alpha-aluminum oxide (R$\bar{3}$c, #167), $\mathrm{F_{O}}$, q = -1, F relaxed off-site to a vacancy–interstitial-like geometry, no electron–phonon scattering, defect density 1e20 cm⁻³, T = 300 K, relaxation time approximation / HSE06 (partly with r2SCAN force constants) + T-matrix and Boltzmann transport (remark: the same calculation in r2SCAN missed its lab check on dopants that give free carriers; the defect's scattering is probably a little low) / phonon frequency at 50% thermal conductivity accumulation 5.0 THz / MFP below which phonons contribute 50% of the lattice thermal conductivity 33 nm
the reaction SiI3N(CH3)2* → N(CH3)2* + SiI3* on Si-terminated Mo3Si(110) / optB88-vdW//rev-vdW-DF2 (remark: the same calculation in rev-vdW-DF2 missed its lab check) / transition-state energy relative to the gas-phase reactant -1.27 eV
a-SiO$_{2}$ with an OH site density of 4.1 sites/nm², MoO2Cl2 adsorbed on a full inhibitor layer of pyridine (bound by pyridine → pyridine*; 2.1 per nm²), supercell area of 1.45 nm² / ωB97M-V//r2SCAN+rVV10 (remark: not checked against measurements; one patch of a glass that a learned potential made; the slab has a lower form) / adsorption energy for molecular (undissociated) adsorption, negative if favorable -1.15 eV
amorphous phase of Ta$_{2}$O$_{5}$, reaction Ta-O + H2O → Ta-OH + H-O of one molecule with one Ta-O bond, bond selected as typical, Ta–O distance 2.07 Å, first shell of 6 O for the attacked Ta and 3 Ta for the leaving O, Ta–O–Ta angles involving the bond 106°, 106° / transition-state theory on r2SCAN+rVV10 (remark: not checked against measurements; a learned potential made the glass; other bonds change too; the attacked bond doesn't fully break; no tunnelling or back reaction) / base-10 logarithm of the ZPE-inclusive rate prefactor in s⁻¹ at 25 °C 14.1 / base-10 logarithm of the ZPE-inclusive rate prefactor in s⁻¹ at 400 °C 13.7 / base-10 logarithm of the ZPE-inclusive rate prefactor in s⁻¹ at 900 °C 13.6
splitting of a free AsOBr2 molecule into neutral AsBr2 and O fragments / ωB97M-V//ωB97X-D3(BJ) (remark: not checked against measurements) / ΔE$_{diss}$(0 K) 3.26 eV
wurtzite ZnO with 4.17% of the anions replaced by S, variable-cell relaxation to zero stress, Zn$_{48}$O$_{46}$S$_{2}$ supercell / hybrid DFT (HSE06) (remark: not checked against measurements) / unit-cell dimension a 3.272 Å / unit-cell edge c 5.260 Å
surface decomposition of SiH$_{2}$Br* to SiHBr* + H* on the Si termination of TaSi$_{2}$(10$\bar{1}$2) / optB88-vdW//rev-vdW-DF2 (remark: not checked against measurements; the surface itself rearranges) / Δ$_{r}$E for separately adsorbed species -0.44 eV
HF-induced splitting of Ga(OH)$_{2}$(H$_{2}$O)-PH$_{2}$ (GaP model cluster) at its Ga–P bond under aqueous conditions, microsolvated by 6 extra waters, 1 mol/L etchant, metal binds the entering ligand first / ωB97M-V/C-PCM//B3LYP-D4 (remark: this method missed its lab check; in ωB97M-V/SMD it lies below a neighboring minimum, so is no barrier from that side; includes the metal's uptake of water; the metal may hold too few waters) / Gibbs free energy of TS3 (Ga-P bond cleavage) relative to the separated reactants at 25 °C -27.5 kJ mol⁻¹
slab of Ge(111) whose top-layer atoms are each capped with one H, etch step (*Ge)3GeH + H2(g) → (*Ge)2GeH2 + *GeH (H2 breaking the Ge-Ge back bond), in-plane cell area of 1.25 nm² / HSE06-D3(BJ)//r2SCAN+rVV10 with a ωB97M-V cluster correction (remark: r2SCAN+rVV10 missed its lab check on barriers) / activation barrier relative to the adsorbed reactants 2.94 eV / transition-state energy relative to the separated reactants 2.91 eV / reverse barrier 1.91 eV
substitutional nitrogen impurity (N_O) in an amorphous oxide of Ga and Zn in the atomic ratio 2:1, at an O site with original Ga–O bond lengths of 1.84, 1.86 and 1.87 Å, E$_{F}$ at the CBM, referenced to ½N$_{2}$ and ½O$_{2}$ / DD-PBE0 (remark: a learned potential made the glass; not checked against measurements, and a related check on crystals missed; a single hole may be bound too weakly; one site in one model) / formation energy of the defect in the 0 charge state 4.63 eV
O interstitial in amorphous In-Ga-Zn-O (In:Ga:Zn = 3:1:2), at a site where it rests at charge 0 as a peroxide ion, with O bonded to Zn at 2.02 Å, and O bonded to Zn at 1.93 Å, Ga at 1.98 Å, In at 2.39 Å / HISS (remark: a learned potential made the glass; not checked against measurements, and a related check on crystals missed; one site in one model) / charge-state transition level (0/-2) under the CBM 1.26 eV / charge-state transition level (0/-2) referenced to the VBM 1.83 eV
tetragonal molybdenum disilicide (MoSi$_{2}$) (I4/mmm, #139), self-supporting film (orientation (001), thickness 1.17 nm), 9 atomic layers thick, terminated on each side by Si 1.29 Å above the next Mo plane before relaxation, ordered top-side O adsorption at 9.7×10¹⁴ atoms/cm² / DFT (r2SCAN) (remark: not checked against measurements; partly reconstructed from the ideal cut) / adsorption energy per O atom relative to ½ O$_{2}$ (negative = bound, no ZPE) -3.11 eV
amorphous phase of Si$_{4}$O$_{5}$N$_{2}$, one triplet O2 molecule / r2SCAN+rVV10 (remark: not checked against measurements; a learned potential made the glass; the search can miss sites where the gas takes an electron or reacts) / median over 5 cells of the minimum solution energy (relative to the free gas, negative if bound) -0.25 eV / ZPE-corrected solution energy at the most stable site (relative to the free gas, negative if bound, median of 5 cells) -0.22 eV
bare m-HfO$_{2}$(001) surface, C atom (bonded to 2 H, O and C) of intact adsorbed EtOH, adsorbate coverage of 0.95 per nm² / r2SCAN on r2SCAN+rVV10 geometries (remark: the surface is metastable, as it has a lower form; at best metastable, as a reacted form is lower) / net Bader charge of the carbon atom in the ground state 0.44 e / Bader charge of C with the core hole (hole charge included) -0.60 e / core-hole-induced increase in the adsorbate's Bader electron count (overestimates CT) 0.15
reaction HF + Si(NH$_{2}$)$_{3}$(N(SiH$_{3}$)$_{2}$) → SiF(NH$_{2}$)$_{3}$ + SiH$_{3}$(NHSiH$_{3}$) in aqueous solution, 1 M undissociated species in pure water, implicit solvent only / ωB97M-V/C-PCM//B3LYP-D4 (remark: checked against only a few measurements) / reaction Gibbs energy Δ$_{r}$G at 25 °C -86.5 kJ mol⁻¹
formation of SiHCl$_{2}$ and CHF$_{3}$ from SiH$_{2}$Cl$_{2}$ and CF$_{3}$ via gas-phase abstraction / PBE0-D3(BJ)//ωB97X-D3(BJ) / Δ$_{r}$H(298 K) -61.6 kJ mol⁻¹
gaseous SnCl3(StBu)⁻, doublet, anion of: (tert-butanethiolato)trichlorotin / ωB97X-D3(BJ) / maximum Hirshfeld atomic spin population for Cl 0.20 / Hirshfeld spin population on the tert-butanethiolato ligand 0.11
adsorbed H atom on the Cu(111) surface, 2.0 H/nm², most stable site / rev-vdW-DF2 / H vib. freq. (fixed host, min. of 3 modes) 792 cm⁻¹ / median of the three hydrogen vibration frequencies in the rigid-lattice approximation 808 cm⁻¹ / highest of the three vibrational frequencies of H (host atoms fixed) 1033 cm⁻¹
a-In–Ga–Zn–O with cation ratio In:Ga:Zn = 1:1:4, O atom (bonded to 2 In and 2 Zn at 2.02 to 2.26 Å), defect-free quenched configuration #1 / DFT (r2SCAN) (remark: such values missed their lab check; a learned potential made the glass) / ¹⁷O NMR quadrupolar coupling parameter C_Q 4.11 MHz / quadrupolar asymmetry parameter η$_{Q}$ 0.24
zinc(II) oxide (ZnO), $\mathrm{Ag_{Zn}}$-$\mathrm{S_{O}}$ associate, charge state -1 / DFT (r2SCAN) / avg. Bader charge (3 O sites, 2.7 Å from defect center) -1.24 e / avg. Bader charge (3 Zn sites, 2.9 Å from defect center) 1.18 e / Bader charge of one Zn atom 3.1 Å from the defect center 1.28 e / Bader charge of one O atom 3.2 Å from the defect center -1.27 e / avg. Bader charge (3 Zn sites, 3.3 Å from defect center) 1.28 e / avg. Bader charge (2 Zn sites, 3.6 Å from defect center) 1.27 e
baddeleyite (zirconium dioxide), $\mathrm{C_{i}}$, spin-1/2 center with charge +1 and roughly C1 symmetry / PBEsol on HSE06 geometries (remark: this charge is never the stable one) / total carbon spin population 0.49 electrons / total oxygen spin population 0.32 electrons / total zirconium spin population 0.19 electrons
an isolated pair of neutral He and Sb atoms, lowest electronic state found, relative to the separate atoms / scalar-relativistic CCSD(T) (remark: not checked against measurements) / pair potential V(r) at r = 0.1 Å 6847.8 eV / pair potential V(r) at r = 0.125 Å 4729.4 eV / pair potential V(r) at r = 0.15 Å 3449.7 eV / pair potential V(r) at r = 0.2 Å 2058.1 eV / pair potential V(r) at r = 0.25 Å 1332.4 eV / pair potential V(r) at r = 0.3 Å 893.0 eV
amorphous InGaZnO4 (cooled at 270 K/ps), Ga atom (with a share of the trapped electrons; neighbours O at 1.91, 1.92 and 1.95 Å; nearest metal Ga at 2.54 Å; 4.11 Å from the defect) at an O vacancy holding one H (charge -1; as H on metal; the missing O was bonded to 1 In, 1 Ga and 2 Zn; nearest metals Ga at 1.9 Å, In at 2.2 Å, Zn at 2.2 Å, Zn at 2.7 Å and Zn at 3.6 Å) / LAK on r2SCAN geometries (remark: such values missed their lab check; a learned potential made the glass; it may ionize in a larger cell; metals trap two of the electrons, and in HSE06 such forms are almost never as stable as charge +1) / NQCC C_Q for Ga-71 -24.5 MHz / quadrupolar asymmetry parameter η$_{Q}$ 0.24
beta-gallium(III) oxide, $\mathrm{Au_{Ga}}$, Ga_oct site, defect charge +2 / DFT (r2SCAN) / Au self-force constant along the softest principal axis 40.3 eV/Å² / intermediate principal on-site spring constant k$_{mid}$ of gold 49.0 eV/Å² / maximum principal value of the onsite force-constant tensor Φ$_{ii}$ of the gold atom 52.1 eV/Å²